Compound & Symmetry & Theory & Result \\
\hline
YSc3Rh4Te4 & P-43m & PBEsol & energy of mixing from ScRhTe and YRhTe in the F-43m structure 8.18 meV/atom; shear modulus (Hill average) 52.61 GPa; Young's modulus (Hill average) 137.7 GPa; highest zone-centre vibration of the computed cell 242.7 cm⁻¹; Poisson's ratio (Hill average) 0.309; longitudinal speed of sound in a polycrystal 4.982 km/s \\
YScRh$_2$Te$_2$ & P-4m2, tetragonal & AM05 & energy of mixing from ScRhTe and YRhTe in the F-43m structure 9.54 meV/atom \\